First-principles data

CoPt3Al4 in R3, No. 146 was studied in PET-OMat-S (machine-learned potential), where its bulk modulus equals 175 GPa.
Within PET-OMat-S (machine-learned potential), trimanganese dinitride (Mn3N2) in R-3c, No. 167 is found to have a bulk modulus of 155 GPa.